Computed values

Task: estimate the HSE06 hybrid DFT result for N on O's site in amorphous In-Ga oxide (In:Ga = 1:2) (at an O site originally bonded to Ga at 1.78 Å, In at 2.05 Å, In at 2.12 Å, Fermi level at the conduction band minimum, against ½N2 and ½O2) (remark: a learned potential made the glass; not checked against measurements, and a related check on crystals missed; one site in one model; includes a lasting rearrangement of the glass).
Answer: ΔE<sub>f</sub> (charge +1) 6.73 eV

Task: estimate the rev-vdW-DF2 result for adsorbed SiCl on Si-terminated Mo<sub>5</sub>Si<sub>3</sub>(110) (remark: this method missed its lab check).
Answer: formation energy w.r.t. SiH<sub>4</sub>(g) + HCl(g) + H<sub>2</sub>(g) -1.48 eV

Task: estimate the optB88-vdW//rev-vdW-DF2 result for SiH adsorbed on Cu(111) (remark: the same calculation in rev-vdW-DF2 missed its lab check).
Answer: formation energy with SiH<sub>4</sub>(g) and H<sub>2</sub>(g) as reference states 0.03 eV

Task: estimate the RPBE//rev-vdW-DF2 result for Mo(HF)N/β-Mo<sub>2</sub>N(001) (mixed Mo/N termination) (remark: the same calculation in rev-vdW-DF2 missed its lab check; some starts fell apart, so it may be short-lived).
Answer: formation energy referenced to solid Mo and gas-phase HF, NH<sub>3</sub> and H<sub>2</sub> 1.32 eV

Task: estimate the RPBE//rev-vdW-DF2 result for SiF<sub>3</sub> adsorbate on IrSi(011) with Si termination, indexed with axes b < a < c (remark: the same calculation in rev-vdW-DF2 missed its lab check).
Answer: formation energy w.r.t. HF(g) + SiH<sub>4</sub>(g) + H<sub>2</sub>(g) -4.10 eV

Task: estimate the HSE06 hybrid DFT result for Cl on O's site in amorphous InGaZnO4 (at an O site originally bonded to In at 2.06 Å, Zn at 2.16 Å, In at 2.21 Å, In at 2.24 Å, Fermi level at the conduction band minimum, against ½Cl2 and ½O2) (remark: a learned potential made the glass; not checked against measurements; one site in one model; includes a lasting rearrangement of the glass).
Answer: ΔE<sub>f</sub> (charge +1) 1.84 eV

Task: estimate the r2SCAN+rVV10//rev-vdW-DF2 result for adsorbed SiHCH<sub>3</sub> on Si-terminated tetragonal MoSi<sub>2</sub>(112) (remark: the same calculation in rev-vdW-DF2 missed its lab check).
Answer: formation energy w.r.t. CH<sub>4</sub>(g) + SiH<sub>4</sub>(g) + H<sub>2</sub>(g) -0.47 eV

Q: What does HISS give for interstitial H near the interface of amorphous HfO2 on amorphous SiO2 (4.0 Å into the amorphous SiO2 from interface 2, bonded to 1 O at charge +1, bonded to 1 Si at charge -1, Fermi level at the VBM of amorphous HfO2, against H2 molecules) (remark: one site in one model; includes a wider rearrangement of the stack; its depth differs with its charge; not checked against measurements)?
A: The ΔE<sub>f</sub>, charge state -1 is 6.02 eV.

Task: estimate the optB88-vdW//rev-vdW-DF2 result for CH3C(CH2)C(CH2)(CH3)O adsorbed on Ru(0001) (remark: the same calculation in rev-vdW-DF2 missed its lab check).
Answer: formation energy w.r.t. CH<sub>4</sub>(g) + H<sub>2</sub>O(g) + H<sub>2</sub>(g) 4.00 eV

Task: estimate the optB88-vdW//rev-vdW-DF2 result for MoO2(CH3C(O)CHC(CH2)O)(acac) adsorbed on Mo(111) (acac: acetylacetonate) (remark: the same calculation in rev-vdW-DF2 missed its lab check).
Answer: formation energy referenced to solid Mo and gas-phase CH<sub>4</sub>, H<sub>2</sub>O and H<sub>2</sub> 2.23 eV

Q: What does rev-vdW-DF2 give for cyclo[CH2CH2CH2CHCHCH] adsorbed on Ir(211) (remark: this method missed its lab check)?
A: The formation energy with CH<sub>4</sub>(g) and H<sub>2</sub>(g) as reference states is 2.95 eV.

Q: What does r2SCAN meta-GGA give for interstitial H near the interface of HfO2/SiO2 on Si(001) (0.7 Å into the Si from interface 1, the upper (001) face of Si against SiO2, bonded to 2 Si at charge +1, bonded to 1 Si at charge -1, Fermi level at the VBM of Si, against H2 molecules) (remark: one site in one model; not checked against measurements)?
A: The ΔE<sub>f</sub>, charge state +1 is 0.61 eV, the ΔE<sub>f</sub>, charge state 0 is 1.23 eV and the ΔE<sub>f</sub>, charge state -1 is 1.92 eV.

Q: What does HSE06 hybrid DFT give for V_O near the a-HfO<sub>2</sub>/a-Al<sub>2</sub>O<sub>3</sub> interface (3.0 Å into the amorphous HfO2 from interface 2, at a site bonded to 2 Hf, Fermi level at the VBM of amorphous HfO2, against O2 molecules) (remark: one site in one model; a lower structure may be missing; not checked against measurements)?
A: The ΔE<sub>f</sub>, charge state +2 is -1.34 eV.

Task: estimate the r2SCAN meta-GGA result for the self-trapped-hole peroxide state (q = +2) in a-In-Ga-Zn-O with In:Ga:Zn = 1:2:1 (mean over sites at the top of the valence band, Fermi level at the conduction band minimum, against the perfect film) (remark: a learned potential made the glass; not checked against measurements, and a related check on crystals missed).
Answer: ΔE<sub>f</sub> (charge +2) 3.20 eV

Task: estimate the r2SCAN+rVV10//rev-vdW-DF2 result for CH3CH adsorbed on Si-terminated CoSi2(111) (remark: the same calculation in rev-vdW-DF2 missed its lab check).
Answer: formation energy with CH<sub>4</sub>(g) and H<sub>2</sub>(g) as reference states 1.42 eV

Q: What does rev-vdW-DF2 give for adsorbed CH<sub>3</sub>CH on Si-terminated NbSi<sub>2</sub>(10-12) (remark: this method missed its lab check)?
A: The formation energy with CH<sub>4</sub>(g) and H<sub>2</sub>(g) as reference states is 1.09 eV.

Task: estimate the r2SCAN meta-GGA result for an O vacancy holding one H in amorphous In2O3 (mean over sites, Fermi level at the conduction band minimum, against ½O2 and ½H2) (remark: a learned potential made the glass; not checked against measurements).
Answer: ΔE<sub>f</sub> (charge +1) 2.49 eV

Q: What does RPBE//rev-vdW-DF2 give for Ta((CH3)3CN)(HN(CH3)2)(N(CH3)2)2(NH2) adsorbed on N-terminated ε-TaN(10-11) (remark: the same calculation in rev-vdW-DF2 missed its lab check)?
A: The formation energy referenced to solid Ta and gas-phase CH<sub>4</sub>, NH<sub>3</sub> and H<sub>2</sub> is 8.88 eV.

Q: What does HISS give for F_O in amorphous In-Ga-Zn-O (In:Ga:Zn = 4:1:1) (at an O site originally bonded to In at 2.12 Å, In at 2.15 Å, In at 2.17 Å, In at 2.20 Å, Fermi level at the conduction band minimum, against ½F2 and ½O2) (remark: a learned potential made the glass; not checked against measurements; one site in one model)?
A: The ΔE<sub>f</sub> (charge +1) is -0.45 eV.

Task: estimate the r2SCAN meta-GGA result for interstitial O in amorphous In-Ga-Zn oxide (In:Ga:Zn = 1:3:6) (at a site where it rests at charge 0 as a peroxide ion, with O bonded to Ga at 1.92 Å, Zn at 2.23 Å, and O bonded to Ga at 1.92 Å, Ga at 1.94 Å, Fermi level at the conduction band minimum, against ½O2) (remark: a learned potential made the glass; not checked against measurements, and a related check on crystals missed; a single hole may be bound too weakly; one site in one model; a lower form of another sort isn't counted).
Answer: ΔE<sub>f</sub> (charge -1) 0.30 eV

Q: What does RPBE//rev-vdW-DF2 give for CH2CHC adsorbed on Ru/Si-terminated CsCl-type RuSi(110) (remark: the same calculation in rev-vdW-DF2 missed its lab check)?
A: The formation energy with CH<sub>4</sub>(g) and H<sub>2</sub>(g) as reference states is 4.44 eV.

Q: What does r2SCAN meta-GGA give for hydrogen interstitial (H_i) in a-In-Ga-Zn-O with In:Ga:Zn = 1:4:1 (mean over sites, Fermi level at the conduction band minimum, against ½H2) (remark: a learned potential made the glass; not checked against measurements)?
A: The ΔE<sub>f</sub> (charge +1) is -0.49 eV and the formation energy in charge state -1 (hydride configurations only for charge -1) is 1.02 eV.

Q: What does HSE06 hybrid DFT give for oxygen interstitial near the heterointerface of an amorphous SiO<sub>2</sub> film on amorphous InGaZnO<sub>4</sub> (3.0 Å into the amorphous InGaZnO4 from interface 2, bonded to 1 In + 1 O at charge +1, bonded to 3 In at charge -2, Fermi level at the VBM of amorphous InGaZnO4, against O2 molecules) (remark: one site in one model; not converged with the cell's size; its depth differs with its charge; not checked against measurements)?
A: The ΔE<sub>f</sub>, charge state -2 is 5.16 eV.

Task: estimate the optB88-vdW//rev-vdW-DF2 result for CHCHC bound to the Si-terminated (210) face of TiSi (unit cell with b < c < a) (remark: the same calculation in rev-vdW-DF2 missed its lab check).
Answer: formation energy with CH<sub>4</sub>(g) and H<sub>2</sub>(g) as reference states 3.36 eV

Task: estimate the DD-PBE0 result for oxygen interstitial (O_i) in a-In-Ga-Zn-O with In:Ga:Zn = 10:1:1 (at a site where it rests at charge 0 as a peroxide ion, with O bonded to In at 2.12 Å, Ga at 2.15 Å, and O bonded to In at 2.17 Å, In at 2.18 Å, Fermi level at the conduction band minimum, against ½O2) (remark: a learned potential made the glass; not checked against measurements, and a related check on crystals missed; one site in one model).
Answer: ΔE<sub>f</sub> (charge 0) 0.78 eV and ΔE<sub>f</sub> (charge -2) -1.09 eV

Q: What does rev-vdW-DF2 give for CH<sub>3</sub>C(CH)NCCH on the mixed cobalt/silicon-terminated CoSi (100) surface (remark: this method missed its lab check)?
A: The formation energy w.r.t. CH<sub>4</sub>(g) + NH<sub>3</sub>(g) + H<sub>2</sub>(g) is 5.81 eV.

Task: estimate the HSE06 (relaxed in HSE06) result for a-In-Zn-O (In:Zn = 1:3) containing an F_i defect (at a site where it rests at charge -1 as a fluoride ion, with F bonded to Zn at 2.04 Å, Zn at 2.11 Å, In at 2.56 Å, Fermi level at the conduction band minimum, against ½F2) (remark: a learned potential made the glass; not checked against measurements; one site in one model).
Answer: ΔE<sub>f</sub> (charge -1) -3.13 eV

Q: What does RPBE//rev-vdW-DF2 give for COOH adsorbed on Sc/Si-terminated ScSi(010) (axes c < a < b) (remark: the same calculation in rev-vdW-DF2 missed its lab check; the program warned about an electronic state)?
A: The formation energy w.r.t. H<sub>2</sub>O(g) + CH<sub>4</sub>(g) + H<sub>2</sub>(g) is 1.24 eV.

Q: What does RPBE//rev-vdW-DF2 give for CH3C(N)NCH(CH)CH2 adsorbed on Al/Co-terminated CoAl(110) (remark: the same calculation in rev-vdW-DF2 missed its lab check)?
A: The formation energy w.r.t. CH<sub>4</sub>(g) + NH<sub>3</sub>(g) + H<sub>2</sub>(g) is 7.55 eV.

Task: estimate the RPBE//rev-vdW-DF2 result for the cyclo-C(CCH)CHCHCHCH adsorption structure on IrAl(110) with Al/Ir surface termination (remark: the same calculation in rev-vdW-DF2 missed its lab check).
Answer: formation energy with CH<sub>4</sub>(g) and H<sub>2</sub>(g) as reference states 9.93 eV

Task: estimate the r2SCAN+rVV10//rev-vdW-DF2 result for atomic Pt adsorbed on Si-terminated PtSi(011) (axes b < a < c) (remark: the same calculation in rev-vdW-DF2 missed its lab check).
Answer: E<sub>f</sub> vs. bulk Pt 0.51 eV

Q: What does HISS give for hydrogen interstitial near the heterointerface of an amorphous ZrO<sub>2</sub> film on amorphous SiO<sub>2</sub> (0.8 Å into the amorphous SiO2 from interface 1, bonded to 1 O at charge +1, bonded to 1 Zr at charge -1, Fermi level at the VBM of amorphous ZrO2, against H2 molecules) (remark: one site in one model; its depth differs with its charge; not checked against measurements)?
A: The ΔE<sub>f</sub>, charge state +1 is -3.70 eV.